## (2×1)-reconstructed Si(100) surface with one Si–NH2 and one Si–H per dimer, all Si–NH2 on the same side of the row, surface Si atom (bonded to N and 3 Si; 1.7 Å below the surface's top heavy atom; one of 4 alike)
PBEsol ΔSCF on r2SCAN+rVV10 geometries results
core-level Si 2p3/2 binding energy (from the vacuum level, calibrated to one measured line): 104.00 eV
core-level Si 2p3/2 binding-energy shift (relative to the substrate's own line): 0.62 eV

## α-cristobalite-type SiO2(101) with a surface chlorine concentration of 4.9 × 10¹⁸ atoms m⁻², surface Si atom (bonded to 3 O and Cl; 1.9 Å below the surface's top heavy atom; one of 4 alike)
r2SCAN ΔSCF on r2SCAN+rVV10 geometries results
remark: its lab check passed, but had no case like this
core-level Si 2p3/2 binding energy (from the vacuum level, calibrated to one measured line): 109.19 eV
core-level Si 2p3/2 binding-energy shift (relative to the substrate's own line): 0.15 eV
initial-state part of the Si 2p3/2 shift (relative to the substrate's own line): 0.19 eV
final-state (screening) part of the Si 2p3/2 shift (relative to the substrate's own line): -0.04 eV